loss of one O atom from adsorbed MoO2Cl2 to the Mo(110) surface, leaving MoOCl2* and O*, at an oxygen precoverage of 6.2 atoms per nm², slab cell with a surface area of 1.12 nm²; harmonic transition-state theory on RPBE//rev-vdW-DF2 (remark: the layer rearranges into a higher form than its reference, and a lower one may exist); log10(s_r) at 300 °C, with s_r the reactive sticking coefficient without blocking by the layer 0.0
hydroxylated monoclinic HfO2(-111), with 2.3 terminal OH and 2.3 bridging OH per nm², band of the symmetric C-H stretch of CH3 bonded to Si (3 modes per cell) at the reacting site after the step O-H* + SiMe3Cl → O-SiMe3* + HCl, 1.3 nm² cell; rev-vdW-DF2 (remark: such values missed their lab check in r2SCAN+rVV10; the product may have lower forms); ω_harm (intensity-weighted mean) 2919 cm^-1
the reaction CH2NH2* → CHNH2* + H* on Al/Rh-terminated RhAl(110); rev-vdW-DF2 (remark: not checked against measurements); reaction energy with each species adsorbed separately 0.05 eV
gas-phase reaction SnCpMe3 → SnCpMe2 + Me; a collision-limit estimate on ωB97M-V//PBE0-D3(BJ) (remark: not checked against measurements); upper-limit estimate of log10(k_∞ / s⁻¹) at T = 200 °C -13.5; upper-limit estimate of log10(k_∞ / s⁻¹) at T = 300 °C -7.9; upper-limit estimate of log10(k_∞ / s⁻¹) at T = 400 °C -4.0
amorphous phase of Ga2O3, reaction Ga-O + H2O → Ga-OH + H-O of one molecule with one Ga-O bond, for cleavage of one 1.89 Å bond selected for a low transition-state energy, where the attacked Ga has 5 O neighbors and the departing O has 3 Ga neighbors, with angles of 103° and 118° to the bond at that O; r2SCAN on r2SCAN+rVV10 geometries (remark: barely checked against measurements; a learned potential made the glass; other bonds change too; probably about 0.2 eV too low, to judge by coupled cluster on molecules; the search is unsure in glasses with a metal; next to no barrier is left with zero-point energy); activation energy relative to the molecule's lowest-energy state next to the bond 0.00 eV
In-Ga-Zn oxide (amorphous, 3:1:2 metal atomic ratio), Ga atom (bonded to 4 O; 3.25 Å from the defect) (the lower in shift of 2 such) at interstitial H (charge -1; as a hydroxyl; nearest metals Zn at 2.2 Å, In at 2.5 Å, In at 2.7 Å, Ga at 3.3 Å and Ga at 3.3 Å); r²SCAN (remark: not checked against measurements; a learned potential made the glass; the structure isn't a minimum in HSE06; it may ionize in a larger cell; metals trap two of the electrons, and in HSE06 such forms are almost never as stable as charge +1; includes a lasting rearrangement of the glass; without the cell's charged background, about 0.2 eV higher per unit of positive charge; with the core hole its sign may differ); initial-state contribution to the Ga 1s binding energy shift from the average over Ga atoms in the defect-free film 0.21 eV; defect-induced initial-state shift in the Ga 1s binding energy of the same atom 0.11 eV
In-Ga-Zn oxide (amorphous, 2:1:2 metal atomic ratio), Zn atom (bonded to 4 O; 3.56 Å from the defect) at interstitial H (charge +1; as a hydroxyl; nearest metals Ga at 2.3 Å, Zn at 2.4 Å, Ga at 2.5 Å, Ga at 2.9 Å and In at 3.3 Å); r²SCAN (remark: not checked against measurements; a learned potential made the glass; includes a lasting rearrangement of the glass; without the cell's charged background, about 0.2 eV higher per unit of positive charge; with the core hole its sign may differ); initial-state contribution to the Zn 1s binding energy shift from the average over Zn atoms in the defect-free film 0.25 eV; defect-induced initial-state shift in the Zn 1s binding energy of the same atom -0.01 eV
polar orthorhombic (Pca21) HfO2 with Sc on 18.8% of the cation sites and compensating vacancies on 4.69% of the O sites, stress-free, one quasi-random Hf26Sc6O61 cell, single domain, axis 1 the long one and 3 along the polarization as counted from fluorite; HSE06 (remark: not checked against measurements; the polar phase is strongly distorted; a more distorted form of the stress-free polar phase is lower); piezoelectric stress constant e31 0.04 C m⁻²; piezoelectric stress constant e32 -0.86 C m⁻²; piezoelectric stress constant e15 0.01 C m⁻²; piezoelectric stress constant e24 0.75 C m⁻²